First-principles data

PBE0-D3(BJ) run on gaseous MoBr3 finished: dipole moment = 0.00 D, HOMO energy = -7.13 eV, calculated HOMO-LUMO gap = 3.49 eV, zero-point energy = 6.4 kJ/mol, standard entropy at 298 K = 373 J/(mol K)
PBE0-D3(BJ) run on gaseous S(OtBu)2 finished: dipole moment = 1.15 D, HOMO energy = -6.01 eV, calculated HOMO-LUMO gap = 5.81 eV, zero-point energy = 664.4 kJ/mol, standard entropy at 298 K = 478 J/(mol K), harmonic wavenumber of the strongest infrared band = 877 cm-1
ωB97M-V without VV10//ωB97X-D3(BJ) run on gaseous RuHCl, name: chlorohydridoruthenium (remark: a ground state's spin is unsure) finished: dipole moment = 1.77 D
rev-vdW-DF2 run on gaseous Ga(thf)Cl3, from the crystal with space group P21/m, 2 formula units per primitive cell finished: dipole moment = 6.92 D, lowest harmonic wavenumber = 33 cm-1, mean Ga-Cl bond length = 2.156 Å, mean Ga-O bond length = 2.027 Å
ωB97M-V without VV10//ωB97X-D3(BJ) run on gaseous GaCl(PH3), name: chloro(phosphine)gallium finished: dipole moment = 2.79 D
ωB97X-D3(BJ) run on gaseous Rh(CH2CHCH2)(SiH3)2(CO)2 finished: dipole moment = 3.28 D
rev-vdW-DF2 run on gaseous C12H26Br2N2Si (SMILES CC1C(C)N(C(C)(C)C)[Si](Br)(Br)N1C(C)(C)C), from the crystal with space group P21/c, 4 formula units per primitive cell, an ordered model of a disordered crystal finished: dipole moment = 3.06 D, mean Si-Br bond length = 2.259 Å, mean Si-N bond length = 1.709 Å
ωB97M-V without VV10//ωB97X-D3(BJ) run on gaseous Ta(OH)2, name: dihydroxotantalum (remark: a ground state's spin is unsure) finished: dipole moment = 0.03 D
scalar-relativistic r2SCAN run on isolated neutral Cl–Ru diatomic system, lowest electronic state found, positive if the Ru end is positive finished: dipole moment (1.2 Å apart) = 0.92 D, dipole moment (1.3 Å apart) = 0.99 D, dipole moment (1.4 Å apart) = 1.00 D, dipole moment (1.5 Å apart) = 1.30 D, dipole moment (1.6 Å apart) = 1.49 D, dipole moment (1.8 Å apart) = 2.15 D
ωB97M-V without VV10//ωB97X-D3(BJ) run on gaseous IBr, name: iodine monobromide finished: dipole moment = 0.63 D
scalar-relativistic r2SCAN run on isolated neutral Co–Rh diatomic system, lowest electronic state found, positive if the Rh end is positive finished: dipole moment (0.3 Å apart) = -0.27 D, dipole moment (0.35 Å apart) = 1.94 D, dipole moment (0.4 Å apart) = 2.14 D, dipole moment (0.45 Å apart) = 2.42 D, dipole moment (0.5 Å apart) = 3.72 D, dipole moment (0.6 Å apart) = 0.97 D
ωB97X-D3(BJ) run on gaseous triplet Cu(SiH2Cl)Cl2 (remark: a species has a lower, rearranged form; a species is a high-lying triplet, not what would really form) finished: dipole moment = 3.13 D
PBE0-D3(BJ) run on gaseous SiH3(OAc) finished: dipole moment = 1.82 D, HOMO energy = -8.30 eV, calculated HOMO-LUMO gap = 7.99 eV, zero-point energy = 202.5 kJ/mol, standard entropy at 298 K = 335 J/(mol K), harmonic wavenumber of the strongest infrared band = 937 cm-1
scalar-relativistic r2SCAN run on isolated neutral Br–Lu diatomic system, lowest electronic state found, positive if the Lu end is positive finished: dipole moment (0.8 Å apart) = 1.29 D, dipole moment (0.9 Å apart) = -1.11 D, dipole moment (1 Å apart) = -1.84 D, dipole moment (1.1 Å apart) = -2.20 D, dipole moment (1.2 Å apart) = -2.00 D, dipole moment (1.3 Å apart) = -1.04 D
rev-vdW-DF2 run on gaseous Zr(C6H8B)(C7H7) (C6H8B has SMILES CB1C=C[CH-]C=C1, C7H7 has SMILES C1=CC=C[CH-]C=C1), from the crystal with space group Pbca, 8 formula units per primitive cell finished: dipole moment = 2.31 D, mean Zr-B bond length = 2.653 Å, mean Zr-C bond length = 2.425 Å
scalar-relativistic r2SCAN run on isolated neutral Ca–Ba diatomic system, lowest electronic state found, positive if the Ba end is positive finished: dipole moment (2.2 Å apart) = 1.98 D, dipole moment (2.4 Å apart) = 3.45 D, dipole moment (2.6 Å apart) = 4.32 D, dipole moment (2.8 Å apart) = 4.85 D, dipole moment (3 Å apart) = 5.29 D, dipole moment (3.25 Å apart) = 5.71 D